Simulation summary

MgTiPd14 (P4/mmm)
functional: DFT (r2SCAN)
lightness in the CIE L*a*b* color space: 86
a* coordinate in CIELAB color space: 0.00
CIE b*: 2
colour coordinate C* (CIELAB): 2

ordered ScGa0.25Al0.75 (R-3m)
functional: DFT (r2SCAN)
lightness in the CIE L*a*b* color space: 82
a* coordinate in CIELAB color space: -1
CIE b*: 4
colour coordinate C* (CIELAB): 4

Sc3Rh2Sn (P4/mmm)
functional: DFT (r2SCAN)
lightness in the CIE L*a*b* color space: 76
a* coordinate in CIELAB color space: 1
CIE b*: 6
colour coordinate C* (CIELAB): 6

MgRh2Sn (Fm-3m)
functional: DFT (r2SCAN)
lightness in the CIE L*a*b* color space: 76
a* coordinate in CIELAB color space: -4
CIE b*: 8
colour coordinate C* (CIELAB): 9

Au5Sn2Ge2 (C2/m)
functional: DFT (r2SCAN)
lightness in the CIE L*a*b* color space: 84
a* coordinate in CIELAB color space: 0.00
CIE b*: 0.00
colour coordinate C* (CIELAB): 1

Zr2RhPt (Amm2)
functional: DFT (r2SCAN)
lightness in the CIE L*a*b* color space: 78
a* coordinate in CIELAB color space: 0.00
CIE b*: 1
colour coordinate C* (CIELAB): 2

Ca2IrPdN (P4/mmm)
functional: DFT (r2SCAN)
lightness in the CIE L*a*b* color space: 80
a* coordinate in CIELAB color space: 0.00
CIE b*: 1
colour coordinate C* (CIELAB): 1

La2Co3Sn (R-3m)
functional: DFT (r2SCAN)
lightness in the CIE L*a*b* color space: 77
a* coordinate in CIELAB color space: 0.00
CIE b*: -3
colour coordinate C* (CIELAB): 3

Sr2LaRh9 (R-3m)
functional: DFT (r2SCAN)
lightness in the CIE L*a*b* color space: 85
a* coordinate in CIELAB color space: -1
CIE b*: 4
colour coordinate C* (CIELAB): 4

ScCoIrAl (F-43m)
functional: DFT (r2SCAN)
lightness in the CIE L*a*b* color space: 74
a* coordinate in CIELAB color space: -6
CIE b*: 5
colour coordinate C* (CIELAB): 8

Lu3Pd2Ga9 (Immm)
functional: DFT (r2SCAN)
lightness in the CIE L*a*b* color space: 83
a* coordinate in CIELAB color space: -1
CIE b*: 3
colour coordinate C* (CIELAB): 3

La2MgPt3Sn4 (P-4m2)
functional: DFT (r2SCAN)
lightness in the CIE L*a*b* color space: 75
a* coordinate in CIELAB color space: -2
CIE b*: 4
colour coordinate C* (CIELAB): 4

LaScZn10 (Pmmm)
functional: DFT (r2SCAN)
lightness in the CIE L*a*b* color space: 80
a* coordinate in CIELAB color space: 2
CIE b*: -3
colour coordinate C* (CIELAB): 3

Ca3Pd2Ga7 (R-3m)
functional: DFT (r2SCAN)
lightness in the CIE L*a*b* color space: 82
a* coordinate in CIELAB color space: -1
CIE b*: 8
colour coordinate C* (CIELAB): 8

Hf2TaAg (P4/mmm)
functional: DFT (r2SCAN)
lightness in the CIE L*a*b* color space: 84
a* coordinate in CIELAB color space: 0.00
CIE b*: 6
colour coordinate C* (CIELAB): 6

SrMg11Ni (C2/m)
functional: DFT (r2SCAN)
lightness in the CIE L*a*b* color space: 91
a* coordinate in CIELAB color space: -1
CIE b*: 0.00
colour coordinate C* (CIELAB): 1

SrNi2Ga3 (Cmcm)
functional: DFT (r2SCAN)
lightness in the CIE L*a*b* color space: 76
a* coordinate in CIELAB color space: -1
CIE b*: 4
colour coordinate C* (CIELAB): 4

YPd4Au5 (C2/m)
functional: DFT (r2SCAN)
lightness in the CIE L*a*b* color space: 80
a* coordinate in CIELAB color space: -1
CIE b*: 5
colour coordinate C* (CIELAB): 5

Y2Rh5P2 (P4/mmm)
functional: DFT (r2SCAN)
lightness in the CIE L*a*b* color space: 81
a* coordinate in CIELAB color space: 1
CIE b*: 3
colour coordinate C* (CIELAB): 3

LaIr (P6_3/mmc)
functional: DFT (r2SCAN)
lightness in the CIE L*a*b* color space: 74
a* coordinate in CIELAB color space: -4
CIE b*: 0.00
colour coordinate C* (CIELAB): 4

3R-CaSi2
functional: DFT (r2SCAN)
lightness in the CIE L*a*b* color space: 71
a* coordinate in CIELAB color space: -1
CIE b*: -5
colour coordinate C* (CIELAB): 5

Pd4CuAgAu2 (P4/mmm)
functional: DFT (r2SCAN)
lightness in the CIE L*a*b* color space: 81
a* coordinate in CIELAB color space: 1
CIE b*: 7
colour coordinate C* (CIELAB): 7

Tl5Te3 (I4/mcm)
functional: r2SCAN+rVV10
lightness in the CIE L*a*b* color space: 77
a* coordinate in CIELAB color space: -2
CIE b*: -3
colour coordinate C* (CIELAB): 4

Ti3Mn2Co (P4/mmm)
functional: DFT (r2SCAN)
lightness in the CIE L*a*b* color space: 77
a* coordinate in CIELAB color space: 1
CIE b*: -2
colour coordinate C* (CIELAB): 2

Ca5Rh2Sn (I4/mcm)
functional: DFT (r2SCAN)
lightness in the CIE L*a*b* color space: 76
a* coordinate in CIELAB color space: 1
CIE b*: 1
colour coordinate C* (CIELAB): 1

ScAgSb2 (P4/nmm)
functional: DFT (r2SCAN)
lightness in the CIE L*a*b* color space: 78
a* coordinate in CIELAB color space: 0.00
CIE b*: -1
colour coordinate C* (CIELAB): 1

TbMn2Si2 (I4/mmm)
functional: DFT (r2SCAN)
lightness in the CIE L*a*b* color space: 75
a* coordinate in CIELAB color space: -1
CIE b*: 4
colour coordinate C* (CIELAB): 4

CuPdTe3 (P21/m)
functional: r2SCAN+rVV10
lightness in the CIE L*a*b* color space: 85
a* coordinate in CIELAB color space: -2
CIE b*: 6
colour coordinate C* (CIELAB): 6

CaCoAgGe (P4/nmm)
functional: DFT (r2SCAN)
lightness in the CIE L*a*b* color space: 75
a* coordinate in CIELAB color space: 3
CIE b*: 8
colour coordinate C* (CIELAB): 8

Y3PtAgAuIn3 (P-6)
functional: DFT (r2SCAN)
lightness in the CIE L*a*b* color space: 78
a* coordinate in CIELAB color space: 4
CIE b*: 7
colour coordinate C* (CIELAB): 8

Y2Ni3Al5 (Cmc2_1)
functional: DFT (r2SCAN)
lightness in the CIE L*a*b* color space: 77
a* coordinate in CIELAB color space: 1
CIE b*: -1
colour coordinate C* (CIELAB): 1

MnRhPtGa (Pmmm)
functional: DFT (r2SCAN)
lightness in the CIE L*a*b* color space: 76
a* coordinate in CIELAB color space: 3
CIE b*: 3
colour coordinate C* (CIELAB): 4